Simulation summary

gaseous SiOBr, name: bromooxosilicon by binary-encounter-Bethe (BEB) theory on G0W0 levels//ωB97X-D3(BJ) (remark: not checked against measurements) → total electron impact ionisation cross-section at 12 eV 0.183 Å², total electron impact ionisation cross-section at 15 eV 1.33 Å², total electron impact ionisation cross-section at 20 eV 3.41 Å², total electron impact ionisation cross-section at 30 eV 6.10 Å², total electron impact ionisation cross-section at 50 eV 8.20 Å², total electron impact ionisation cross-section at 70 eV 8.57 Å²
zircon-type HfSiO4, Sn_Hf defect, charge -1, spin 1/2, about D2d symmetry, nucleus: O with 1 Si at 1.61 Å, 1 Hf at 2.08 Å and 1 Sn at 2.39 Å, 2.39 Å from the atom with the most spin, mean of 4 alike by HSE06 (remark: this charge is never the stable one) → Fermi contact hyperfine coupling a_iso of ¹⁷O -27.2 MHz, axial component of the ¹⁷O hyperfine tensor, (A∥ − A_iso)/2 -6.38 MHz, ¹⁷O quadrupole coupling constant -3.21 MHz, asymmetry parameter of the electric-field-gradient (EFG) tensor 0.57, spin-up minus spin-down electron count in the atom's Voronoi cell 0.044 electrons, site-projected net spin of s character (PAW sphere) 0.003 electrons
hexagonal Ru (space group P63/mmc), W_Ru + H_i defect complex, 96-site supercell, pair separation 3.32 Å, 3 common host neighbors, H coordinated by 6 Ru by r²SCAN (remark: not checked against measurements) → binding energy E_b (positive values indicate an attractive interaction) 0.022 eV
cubic C1 Nb1 (space group Fm-3m), Ag diffusion via vacancies, replacing niobium, with a niobium-site vacancy as its partner by RPBE on r2SCAN geometries (remark: the same calculation in r2SCAN missed its lab check; the ideal crystal is unstable in this method; an upper bound) → activation energy of diffusion at a fixed vacancy concentration 2.99 eV
α-cristobalite SiO2(101) slab bearing 4.9 single silanols (≡Si-OH) per square nanometer of surface, band of the bend of OH bonded to Si (the lower in wavenumber of 2 such; one mode per cell) at the reacting site before the step O-Ru(C5H5)* + H2O → O-Ru(OH)* + CpH (earlier: RuCp2 binds at O-H and loses Cp as CpH), 1.6 nm² supercell by PBEsol (remark: such values missed their lab check in r2SCAN+rVV10) → ω_harm 982 cm-1
amorphous In-Ga oxide (In:Ga = 1:5), In atom (with a share of the trapped electrons; neighbours O at 2.07, 2.18, 2.23 and 2.50 Å; nearest metal Ga at 2.60 Å; 3.67 Å from the defect) at interstitial H (charge -1; as a hydroxyl; nearest metals Ga at 2.6 Å, In at 2.7 Å, Ga at 2.8 Å, Ga at 2.9 Å and Ga at 3.2 Å) by r²SCAN (remark: not checked against measurements; a learned potential made the glass; metals trap two of the electrons, and in HSE06 such forms are almost never as stable as charge +1; includes a lasting rearrangement of the glass; without the cell's charged background, about 0.2 eV higher per unit of positive charge; with the core hole its sign may differ) → In 1s binding energy shift without final-state effects, relative to the In average in the defect-free film 0.07 eV, initial-state ΔBE(In 1s) vs. the same atom without the defect 0.11 eV
amorphous phase of In-Ga-Zn-O with 4:2:3 cation stoichiometry, O atom (bonded to 3 In and 1 Ga; to 2 In and 1 Ga without the defect; 3.74 Å from the defect) at an O vacancy holding one H (charge -1; as H on metal; the missing O was bonded to 2 In and 1 Ga; nearest metals In at 1.8 Å, In at 1.8 Å, Ga at 2.1 Å, In at 3.1 Å and Ga at 3.2 Å) by r²SCAN (remark: not checked against measurements; a learned potential made the glass; it may ionize in a larger cell; metals trap two of the electrons, and in HSE06 such forms are almost never as stable as charge +1; without the cell's charged background, about 0.2 eV higher per unit of positive charge; with the core hole its sign may differ) → O 1s binding energy shift without final-state effects, relative to the O average in the defect-free film 0.23 eV, initial-state ΔBE(O 1s) vs. the same atom without the defect 0.11 eV
gas-phase reaction SbH2Et → SbH3 + C2H4 by PBE0-D3(BJ) → modulus of the imaginary harmonic frequency of the transition structure 1005 cm-1, d(C-H) of the breaking bond in the transition state 1.362 Å, d(Sb-C) of the breaking bond in the transition state 2.902 Å, d_TS(Sb-H), forming bond 1.957 Å
sapphire (Al2O3), (N_O + Zn_Al) complex, charge 0, spin 1, about C1 symmetry, nucleus: Zn with 5 O at 1.91 to 2.22 Å and 1 N at 2.28 Å, part of the defect, 2.28 Å from the atom with the most spin by r2SCAN on HSE06 geometries (remark: the isotropic part lacks core polarization) → a_iso(⁶⁷Zn) -12.2 MHz, Zn-67 anisotropic HFCC A_dip (A∥ = A_iso + 2A_dip) 3.60 MHz
Al2O3 (amorphous) on Ga2O3(-201) (β phase), Ga atom (bonded to 3 O at 1.93 to 2.13 Å; 1.5 Å from the defect's centre; 3.8 Å into the β-Ga2O3 from the interface) at an O vacancy (charge 0; 3.1 Å into the β-Ga2O3 from the interface) in a stack by PBEsol ΔSCF on HSE06 geometries (remark: atoms' shifts narrowly missed their lab check; one small model of the interface; the glass has partly ordered) → XPS binding-energy shift of Ga 2p from the same atom's defect-free value -0.83 eV, initial-state Ga 2p binding energy shift relative to the same atom in the defect-free structure -0.09 eV, final-state relaxation contribution to the Ga 2p BE shift vs. the same atom with no defect -0.74 eV
(100)-oriented silicon with 10.2 × 10¹⁴ chlorine atoms/cm² added to its bare p(2×2) asymmetric-dimer surface, one impact of a neutral 15 eV Ar atom, normal incidence, impact parameter 1.55 Å to Cl (0.7 Å below the top) and 1.81 Å to another Cl (1.9 Å below the top), slab at 0 K by RPBE on r2SCAN geometries (remark: not checked against measurements; one trajectory, not a mean) → net energy change of the relaxed slab plus any departed species at rest, relative to the pristine slab and the free projectile 1.75 eV
amorphous phase of In-Ga-Zn-O with 1:1:4 cation stoichiometry, Zn atom (bonded to 4 O at 1.93 to 2.05 Å), non-defective cell, melt-quench realization 5 by r²SCAN (remark: such values missed their lab check; a learned potential made the glass) → C_Q (e²qQ/h) of ⁶⁷Zn 25.5 MHz, EFG tensor asymmetry 0.31
monoclinic ZrO2, Ga_Zr defect, net charge +1, spin quantum number 1, approx. C1 local symmetry by r2SCAN on HSE06 geometries (remark: a lower, rearranged state exists) → total spin population on the Ga atoms -0.01 electrons, total spin population on the O atoms 2.08 electrons, total spin population on the Zr atoms -0.06 electrons
the reaction CCCHCHCC* → CCHCHCC* + C* on Rh(100) by harmonic transition-state theory on optB88-vdW//rev-vdW-DF2 (remark: the same calculation in rev-vdW-DF2 missed its lab check on barriers) → log10 of the forward rate constant in s⁻¹ at 200 °C 0.0, log10 of the forward rate constant in s⁻¹ at 300 °C 2.4, log10 of the forward rate constant in s⁻¹ at 400 °C 4.1, log10 of the reverse rate coefficient in s⁻¹ per surface site at 300 °C, for unit coverages of the reacting species 0.1
amorphous phase of In-Ga-Zn-O with 3:2:1 cation stoichiometry, 16 O atoms (those within 4 Å of the defect) at an O vacancy holding two H (charge 0; as two H on metals; the missing O was bonded to 1 In and 2 Ga; nearest metals Ga at 2.1 Å, In at 2.1 Å, Ga at 2.4 Å, Ga at 3.2 Å and In at 3.7 Å) by r²SCAN (remark: not checked against measurements; a learned potential made the glass) → site-averaged initial-state O 1s CLBE shift relative to the same sites without the defect 0.06 eV
Hf1 O4 Zr1 (space group Pc), (Al_Hf + F_O) complex, polar orthorhombic phase, Hf and Zr in alternate (001) planes, charge +1, spin 1/2, on the O site with 2 Hf and 1 Zr at a mean 2.11 Å, about C1 symmetry, nucleus: O with 1 Al at 1.96 Å, 1 Zr at 2.43 Å and 1 Hf at 2.46 Å, with the most spin by DD-PBE0 on HSE06 geometries (remark: a lower, rearranged state exists) → Fermi contact hyperfine coupling a_iso of ¹⁷O -50.0 MHz, axial component of the ¹⁷O hyperfine tensor, (A∥ − A_iso)/2 -128 MHz, ¹⁷O quadrupole coupling constant -14.0 MHz, spin-up minus spin-down electron count in the atom's Voronoi cell 0.866 electrons